First-principles data

HSE06 ΔSCF on r²SCAN+rVV10 geometries run on hydroxyl-covered monoclinic HfO2(-111) with OH densities of 2.3 nm⁻² (terminal) and 2.3 nm⁻² (bridging), C atom (in C7H11HfN; bonded to H, 2 C and Hf; one of 5 alike) of the adsorbed product of the step O-H* + O-Hf(C5H5)(NMe2)2* → (O)2Hf(C5H5)(NMe2)* + HNMe2 (earlier: HfCp(NMe2)3 binds at O-H and loses NMe2 as HNMe2), coverage 0.76 × 10¹⁴ cm⁻² (remark: not checked against measurements; the product may have lower forms) finished: shift in carbon 1s binding energy from that of carbon bonded to H, 2 C and Hf in gaseous cyclopentadienyltris(dimethylamido)hafnium = -0.41 eV
r²SCAN + SOC + Boltzmann transport with a constant mean free path run on cubic NaPt3O4 (space group #223), crystal structure from r2SCAN (remark: the same calculation in r2SCAN missed its lab check) finished: ordinary R_H (295 K, B → 0) = -0.050 ×10⁻¹⁰ m³/C
HISS + transition-state theory with a kT/h prefactor run on O vacancy in the vicinity of the a-InGa3Zn2O8/a-HfO2 interface, 0.7 Å into the amorphous InGa3Zn2O8 from interface 1, total charge 0, reaction: the O vacancy + H2 → 2 H on its cations (remark: one path at one site in one model; an end point may not be fully relaxed; may include a change elsewhere in the stack; the products have a lower arrangement; not checked against measurements) finished: log10 of the reverse-reaction rate per second with zero-point vibrational energy correction, 125 °C = 7.5, log10 of the reverse-reaction rate per second with zero-point vibrational energy correction, 400 °C = 9.9
B2GP-PLYP-D3(BJ)//ωB97X-D3(BJ) run on gas-phase dissociative electron attachment e⁻ + SnH(OMe)3 → Sn(OMe)3⁻ + H (remark: not checked against measurements) finished: thermodynamic threshold (T = 0 K) = -0.18 eV
rev-vdW-DF2 + harmonic transition-state theory run on outward diffusion of N at the Si-terminated tetragonal MoSi2(112) surface, the most weakly bound atom of an adsorbed layer of 4.8 N atoms/nm² (4 per cell), with the others left on the surface, from its most stable site up to 2.15 Å deep to that on the surface (remark: not checked against measurements) finished: decadic logarithm of the 200 °C rate coefficient in s⁻¹ = 8.2, decadic logarithm of the 300 °C rate coefficient in s⁻¹ = 9.1, decadic logarithm of the 400 °C rate coefficient in s⁻¹ = 9.7
r²SCAN+rVV10//rev-vdW-DF2 run on surface reaction HCOOH(ads) + Cl(ads) → HCOO(ads) + HCl(ads) on Rh(111) bearing 6.0 preadsorbed Cl per nm², in-plane cell area 1.01 nm² (remark: not checked against measurements; the slab's lower magnetic state isn't used) finished: ΔE_rxn (species adsorbed separately) = 0.42 eV
r²SCAN+rVV10//rev-vdW-DF2 run on C6H6/C54-TiSi2(131) adlayer (Si/Ti-terminated substrate, axes a < b < c), in-plane cell area 1.11 nm² (remark: not checked against measurements) finished: adsorption energy per adsorbate averaged over the adlayer, 0.9 per square nanometre, negative if bound = -1.47 eV, adsorption energy per adsorbate averaged over the adlayer, 1.8 per square nanometre, negative if bound = -1.17 eV, adsorption energy per adsorbate averaged over the adlayer, 2.7 per square nanometre, negative if bound = -1.03 eV
r²SCAN+rVV10 with PBEsol's Born charges and ε∞ run on SrCeO3 with the perovskite structure, Pnma cell relaxed at zero pressure then held fixed, pseudocubic frame with a ≤ b ≤ c, single-domain state at 0 K finished: total (electronic + ionic) dielectric constant along a = 32.8, total (electronic + ionic) dielectric constant along b = 22.3, c-axis static dielectric constant = 22.3
r²SCAN + a Boltzmann size-effect model run on hexagonal SrPd5 (space group #191), (10-11)-oriented single crystal, current in the (10-11) plane at 90° to [-12-10], completely diffuse boundary scattering at the surfaces (remark: not checked against measurements; its bulk resistivity comes from a calculation that missed its lab check) finished: square-wire resistivity at 295 K and 5 nm linewidth = 44.0 μΩ·cm, square-wire resistivity at 295 K and 10 nm linewidth = 31.7 μΩ·cm, square-wire resistivity at 295 K and 20 nm linewidth = 25.6 μΩ·cm
rev-vdW-DF2 run on surface reaction HCOOH(ads) + Cl(ads) → HCOO(ads) + HCl(ads) on Ru(0001) (remark: this method missed its lab check) finished: E_TS − E_IS, with the reactants adsorbed separately as the initial state = 0.95 eV
PBE0-D3(BJ) run on gaseous Ti(OMe)4(PH3) finished: distance from the central Ti to the ligand O atom = 1.798 Å, distance from the central Ti to the ligand P atom = 3.742 Å, q(Ti) of the central atom, IAO = 1.50 e, atoms-in-molecules (AIM) charge of the central Ti atom = 2.32 e
PBE0-D3(BJ) on r²SCAN+rVV10 geometries run on vitreous Si3N4, reaction Si-N + H2S → Si-SH + H-N of one molecule with one Si-N bond, attack on Si bonded to 4 N, cleaving one typical 1.74 Å bond to N that links 3 Si, at 109° and 130° to that bond (remark: barely checked against measurements; a learned potential made the glass; other bonds change too; probably about 0.2 eV too low, to judge by coupled cluster on molecules; the attacked bond doesn't fully break) finished: E(TS) − E(free molecule) − E(empty glass) = 4.05 eV
r²SCAN run on Zr at the Σ11 (332)[1-10] symmetric tilt grain boundary in bcc Mo, substituting for Mo 2.5 Å from the boundary plane, one solute atom per 0.93 nm² (remark: this method missed its lab check) finished: energy of the segregated solute minus that of the solute on a substitutional site in bulk Mo = -0.46 eV
HSE run on diamond cubic Si (space group Fd-3m), B on Si's site next to Pt on Si's site, charge 0, spin 1/2, about C3v symmetry, nucleus: Si with 4 Si at 2.35 to 2.38 Å, 7.83 Å from the atom with the most spin, mean of 3 alike finished: spin-up minus spin-down electron count in the atom's Voronoi cell = 0.009 electrons, integrated s spin density inside the atomic PAW sphere = 0.001 electrons, l = 1 component of the spin population in the atom's PAW sphere = 0.004 electrons
rev-vdW-DF2//r²SCAN+rVV10 run on bare tungsten(110), reaction HfCp2Cl2 → C10H9Cl2Hf* + H* (by C-H scission; HfCp2Cl2 = dichlorobis(cyclopentadienyl)hafnium) at a full inhibitor layer of acetylacetone (enol) (bound by Hacac → C5H7O2* + ½ H2; 2.7 per nm²), A = 1.48 nm² per cell (remark: not checked against measurements) finished: transition-state level, with the zero of energy at the separated reactants = 2.49 eV, transition-state energy relative to the adsorbed state = 2.94 eV, shift of the transition-state energy by the inhibitor, inhibited less uninhibited surface, each at its best site = 4.36 eV, reaction energy from the separated reactants to the adsorbed products = 1.79 eV
harmonic transition-state theory on r²SCAN+rVV10//rev-vdW-DF2 run on the reaction CHNC(CH3)NC* → CH3CNCH* + CN* on Ir(111) (remark: the same calculation in rev-vdW-DF2 missed its lab check on barriers) finished: log10 of the forward rate constant in s⁻¹ at 200 °C = -4.2, log10 of the forward rate constant in s⁻¹ at 300 °C = -1.1, log10 of the forward rate constant in s⁻¹ at 400 °C = 1.0, log10 of the reverse rate constant in s⁻¹ at 300 °C, per site at unit coverages = 6.6
PBEsol ΔSCF on r²SCAN+rVV10 geometries run on hydroxylated (0001) surface of α-Al2O3 with a bridging OH density of 15.3 nm⁻², O atom (in C3H8AlO2; bonded to H and Al) of the adsorbed product of the step O-AlMe(OiPr)* + H2O → O-Al(OH)(OiPr)* + CH4 (earlier: AlMe2(OiPr) monomer binds at O-H and loses Me as CH4), coverage 0.73 × 10¹⁴ cm⁻² (remark: not checked against measurements; the product may have lower forms) finished: O 1s chemical shift referenced to the oxygen atom bonded to 2 H in the free H2O molecule = -4.57 eV
ωB97M-V//ωB97X-D3(BJ) run on gas-phase dissociative ionization e⁻ + InF3(NHMe2) → InF2(NHMe2) + F⁺ + 2 e⁻ (remark: not checked against measurements) finished: thermodynamic threshold (T = 0 K) = 22.27 eV
HSE run on an adatom of K on free-standing monolayer phosphorene (remark: such sites, shapes and spins missed their lab check) finished: total spin moment, charge state +1 = 0.0 μB, separation between the K atom and its closest neighbour, P, for q = +1 = 3.28 Å, K height above the top atomic layer in charge state +1 = 2.64 Å, Bader charge of K for the defect in charge state +1 = 0.90 e, total spin moment, charge state 0 = 1 μB, separation between the K atom and its closest neighbour, P, for q = 0 = 3.22 Å
r²SCAN with HSE06 band edges run on rhombohedral ZnInGaO4 (space group #160), Re-on-Zn substitution, under the most favourable growth conditions for the dopant, Δμ_Re = 0 eV and Δμ_Zn = -0.82 eV relative to the elemental phases (remark: an unsure finite-size correction; not checked against measurements) finished: formation energy in the +5 charge state with the Fermi level at the valence band maximum = -6.50 eV, formation energy in the +4 charge state with the Fermi level at the valence band maximum = -6.33 eV, formation energy in the +3 charge state with the Fermi level at the valence band maximum = -5.42 eV, defect formation energy with E_F halfway between the VBM and CBM = -0.88 eV
r²SCAN+rVV10 run on Sr-doped wurtzite ZnO with Sr on 8.33% of cation sites, zero pressure, one Zn44Sr4O48 SQS, single-domain state (remark: this method missed its lab check) finished: piezoelectric coefficient d33 = 16.3 pm/V, piezoelectric coefficient d31 = -7.9 pm/V, piezoelectric coefficient d15 = -15.4 pm/V, effective d33,f of a film clamped by its substrate, along c = 7.13 pm/V
transition-state theory on rev-vdW-DF2//r²SCAN+rVV10 (no better than guessing on published processes) run on bare WC(0001), ending in W versus methylated amorphous SiO2 (a model of SiOCH), with 2.8 Si-CH3 and 1.4 OH per nm², initial uptake of bis(ethylcyclopentadienyl)ruthenium after the inhibitor aniline (100 Pa; a layer with a one-molecule gap in each cell wherever it stays), precursor at 10 Pa (remark: this method missed its lab check on sticking probabilities; first steps on ideal surfaces, not a film's selectivity; one patch of a glass that a learned potential made; the slab may have a lower form; this approach missed its lab check on selectivity; uptake on SiOCH is rough; uptake on WC(0001) may be too high) finished: log₁₀(r(WC(0001))/r(SiOCH)), T = 250 °C = 17.8, log₁₀(r(WC(0001))/r(SiOCH)), T = 350 °C = 15.0
rev-vdW-DF2 run on the reaction CH3N(C)CH2CHCH2* + O* → CH3N(C)CH2CCH2* + OH* on Ni(111) finished: transition-state C–H bond length for the bond being broken = 1.45 Å, length of the forming H-O bond in the transition state = 1.25 Å, magnitude of the imaginary frequency at the transition state in the rigid-slab approximation = 1516 cm⁻¹, Bader charge on the adsorbate in the transition state (net) = -1.22 e, ΔE_ZPE‡ for the forward reaction = -0.18 eV
ωB97M-V//r²SCAN+rVV10 run on SiH(NMe2)3 adsorbed on hydroxylated bixbyite Y2O3(111), with 3.1 bridging OH per nm², not dissociated, surface concentration 0.52E14 cm-2 (remark: not checked against measurements) finished: E_ad (negative values indicate attraction to the surface) = -1.36 eV